At the MEAM (force field) level, MnCo₇ (Fm3̄m) (+2% equibiaxial strain in (001)) shows a strain energy per atom of 6.532 meV atom⁻¹ and a direction-averaged in-plane stress σip (positive for tension) of 4.540 GPa.

At the GFN1-xTB (tight binding) level, PbTi₃O₇ (P2₁/m) (ε_[010] = -3%, uniaxial) shows a strain energy per atom of 6.158 meV atom⁻¹ and a σ (uniaxial, tension positive) of -6.236 GPa.

At the PET-MAD-S 1.6 (machine-learned potential) level, ordered Hg₀.₂₅Zn₀.₇₅S₀.₂₅Te₀.₇₅ (R3m) (-0.75% equibiaxial strain in (0001)) shows a strain energy per atom of 0.772 meV atom⁻¹ and a direction-averaged in-plane stress σip (positive for tension) of -0.619 GPa.

At the SevenNet-0 (machine-learned potential) level, Mn₂NiIn₃ (P4/mmm) (+3% equibiaxial strain in (110)) shows a strain energy per atom of 8.884 meV atom⁻¹ and a direction-averaged in-plane stress σip (positive for tension) of 2.580 GPa.

At the DFT-HSE06 level, FePt₃ (I4/mmm) (+1.5% equibiaxial strain in (001)) (remark: doubtful) shows a strain energy per atom of 5.517 meV atom⁻¹ and a direction-averaged in-plane stress σip (positive for tension) of 3.933 GPa.

According to DFT-r2SCAN, RuAl₂ (I4/mmm) (-0.75% equibiaxial strain in (100)) has a strain energy per atom of 1.809 meV atom⁻¹ and a direction-averaged in-plane stress σip (positive for tension) of -2.729 GPa.

According to SevenNet-0 (machine-learned potential), Mg₃Pt₃Zn₂ (Immm) (+1.5% biaxial strain parallel to (001), zero out-of-plane strain) has a strain energy per atom of 5.432 meV atom⁻¹ and a direction-averaged in-plane stress σip (positive for tension) of 3.513 GPa.

At the SevenNet-l3i5 (machine-learned potential) level, Ti2AlC MAX phase (P63/mmc) (+2% uniaxial strain along [0001]) shows a strain energy per atom of 3.766 meV atom⁻¹ and a σ (uniaxial, tension positive) of 4.228 GPa.

At the PET-OMat-S (machine-learned potential) level, Mg2ScNi9 (R-3m) (+2% biaxial strain in the (0001) plane, other dimensions held) shows a strain energy per atom of 10.22 meV atom⁻¹ and a direction-averaged in-plane stress σip (positive for tension) of 6.043 GPa.

At the r2SCAN+SOC level, CoPtPd₂Si₅ (P3m1) (ε_[0001] = +3%, uniaxial) (remark: doubtful) shows a strain energy per atom of 4.699 meV atom⁻¹.

According to PET-OMAD-S (machine-learned potential), Nb₇Ni₆ μ phase (ε_[11̄00] = -2%, uniaxial) has a strain energy per atom of 3.421 meV atom⁻¹ and a σ (uniaxial, tension positive) of -3.882 GPa.

At the rev-vdW-DF2 level, Sn₃S₂Te₄ (P3m1) (uniaxial ε_[112̄0] = +4.5%, ε⊥ = 0) (remark: doubtful) shows a strain energy per atom of 9.499 meV atom⁻¹.

At the rigid-ion Morse (force field) level, SrCu₂O₂ (I4₁/amd) (+1.5% equibiaxial strain in (110)) (remark: doubtful: it relaxed to a cell whose proportions differ from the given one's by over 8%) shows a strain energy per atom of 2.417 meV atom⁻¹ and a direction-averaged in-plane stress σip (positive for tension) of 1.860 GPa.

According to PET-OMAD-S (machine-learned potential), CuTi₂Sb₃ (P4̄m2) (under +1.8% shear between [100] and [001]) has a strain energy per atom of 0.990 meV atom⁻¹ and a shear stress τ of 0.885 GPa.

According to DFT-r2SCAN, RbCdCl2Br (P4/mmm) (+2% uniaxial strain along [001], other dimensions held) has a strain energy per atom of 1.654 meV atom⁻¹ and a σ (uniaxial, tension positive) of 1.062 GPa.

According to r2SCAN+D3(BJ), Bi₄As₂Se₃ (P3̄m1) (ε_[11̄00] = -0.75%, uniaxial) has a strain energy per atom of 0.409 meV atom⁻¹ and a σ (uniaxial, tension positive) of -0.605 GPa.

At the DFT-r2SCAN level, ordered BaHf₀.₅Zr₀.₅F₆ (C222) (+1% equibiaxial strain in (100)) shows a strain energy per atom of 1.154 meV atom⁻¹ and a direction-averaged in-plane stress σip (positive for tension) of 1.800 GPa.

At the optB88-vdW level, L10 AuCu (P4/mmm) (-3% biaxial strain in the (100) plane) (remark: doubtful) shows a strain energy per atom of 6.838 meV atom⁻¹.

At the DFT-PBEsol level, Tl₂GeSe₃ (P1̄) (-1.5% equibiaxial strain in (001)) shows a strain energy per atom of 1.567 meV atom⁻¹ and a direction-averaged in-plane stress σip (positive for tension) of -0.499 GPa.

According to DFT-PBEsol, ordered AlAs₀.₈Sb₀.₂ (Imm2) (+2.4% equibiaxial strain in (001)) has a strain energy per atom of 8.177 meV atom⁻¹ and a direction-averaged in-plane stress σip (positive for tension) of 2.231 GPa.

At the DFT-r2SCAN level, rocksalt yttrium nitride (Fm3̄m) (+1.6% equibiaxial strain in (110)) shows a strain energy per atom of 8.485 meV atom⁻¹ and a direction-averaged in-plane stress σip (positive for tension) of 5.877 GPa.

According to PET-MAD-S 1.6 (machine-learned potential), Cd₅HgS₃Te₃ (Cm) (+0.8% equibiaxial strain in (001)) has a strain energy per atom of 0.639 meV atom⁻¹ and a direction-averaged in-plane stress σip (positive for tension) of 0.438 GPa.

At the DFT-PBEsol level, ordered Hf₀.₅Ti₀.₅SnS₄ (C2/m) (+2.4% equibiaxial strain in (001)) shows a strain energy per atom of 6.570 meV atom⁻¹ and a direction-averaged in-plane stress σip (positive for tension) of 1.998 GPa.

According to r2SCAN+D3(BJ), ordered In₀.₇₅Ga₀.₂₅Se (R3m) (+2% biaxial strain parallel to (0001), zero out-of-plane strain) has a strain energy per atom of 6.485 meV atom⁻¹ and a direction-averaged in-plane stress σip (positive for tension) of 1.831 GPa.

According to PET-OMat-S+D3(BJ) (machine-learned potential), SrCaZnP₂ (Cmc2₁) (-3% equibiaxial strain in (001)) has a strain energy per atom of 15.67 meV atom⁻¹ and a direction-averaged in-plane stress σip (positive for tension) of -3.770 GPa.

According to r2SCAN+rVV10, C6N6O3 (P21) (+2.25% biaxial strain in the (001) plane) has a strain energy per atom of 0.571 meV atom⁻¹ and a direction-averaged in-plane stress σip (positive for tension) of 0.254 GPa.

At the GFN1-xTB (tight binding) level, ordered In₀.₁Ga₀.₁Al₀.₈As₀.₄P₀.₆ (Pm) (+1.5% equibiaxial strain in (001)) shows a strain energy per atom of 3.846 meV atom⁻¹ and a direction-averaged in-plane stress σip (positive for tension) of 1.868 GPa.

According to DFT-PBEsol, SrHg₂Ga₂ (P4/nmm) (+2% biaxial strain parallel to (110), zero out-of-plane strain) has a strain energy per atom of 6.777 meV atom⁻¹ and a direction-averaged in-plane stress σip (positive for tension) of 2.339 GPa.

According to DFT-r2SCAN, MgGa2SnN4 (Pmm2) (-3.6% uniaxial strain along [010], other dimensions held) has a strain energy per atom of 16.00 meV atom⁻¹ and a σ (uniaxial, tension positive) of -11.28 GPa.

According to rev-vdW-DF2, ordered Al₀.₂₅In₀.₇₅Br₃ (C2) (+2.4% biaxial strain parallel to (100), zero out-of-plane strain) has a strain energy per atom of 5.013 meV atom⁻¹ and a direction-averaged in-plane stress σip (positive for tension) of 1.151 GPa.

According to DFT-PBEsol, K2CuAuCl6 (I4/mmm) (+1.5% biaxial strain in the (001) plane) has a strain energy per atom of 1.430 meV atom⁻¹ and a direction-averaged in-plane stress σip (positive for tension) of 0.828 GPa.

According to PET-OMat-S (machine-learned potential), UNiP₂ (P4/nmm) (+1.5% biaxial strain parallel to (001), zero out-of-plane strain) has a strain energy per atom of 6.783 meV atom⁻¹ and a direction-averaged in-plane stress σip (positive for tension) of 4.431 GPa.